Computed values

formula	symmetry	functional	result
InCrBr₃	P2₁/c	r2SCAN+U+rVV10	elastic stiffness constant C11 30.9 GPa; elastic stiffness constant C12 12.3 GPa; elastic stiffness constant C13 17.2 GPa; elastic stiffness constant C22 33.7 GPa; elastic stiffness constant C23 13.5 GPa; elastic stiffness constant C33 26.1 GPa
CrMn₅Co₆	Immm	r2SCAN meta-GGA	Cr local moment -1.96 μ_B
Sr₅AuIn₄	P4/mmm	r2SCAN meta-GGA	4d-projected local density of states at the Fermi level per eV per strontium atom 0.47; 5d-projected local density of states at the Fermi level per eV per gold atom 0.040; 5s-projected local density of states at the Fermi level per eV per indium atom 0.043; 5p-projected local density of states at the Fermi level per eV per indium atom 0.61
MgPt₂RhO₆	Cmmm	r2SCAN meta-GGA	modulus of hydrostatic compression 210 GPa
NaBaCrF₆	P312	r2SCAN+U	mean Bader basin volume V_Bader of Na 7.8 Å3; mean Bader basin volume V_Bader of Ba 26.5 Å3; mean Bader basin volume V_Bader of Cr 7.5 Å3; mean Bader basin volume V_Bader of F 16.7 Å3
Cs₄UO₅	I4/m	r2SCAN meta-GGA	basal-plane hole effective mass 10 m_0; mh* along c 22 m_0
La₄YSb₅	I4/m	r2SCAN+rVV10	rigidity modulus 34.1 GPa; Young's modulus 85.7 GPa; Poisson's ratio σ 0.26; ρ 6.16 g/cm³; modulus of hydrostatic compression 58.6 GPa; elastic anisotropy (universal index) 1.5
C₇H₅KOS (potassium thiobenzoate)	C2/c	r2SCAN+rVV10 shifted to the HSE06 gap	long-wavelength refractive index 1.83; high-frequency relative permittivity 3.35; refractive index n (λ = 589 nm) 1.89; double refraction at long wavelengths 0.243; 589 nm birefringence 0.284; Abbe's number 17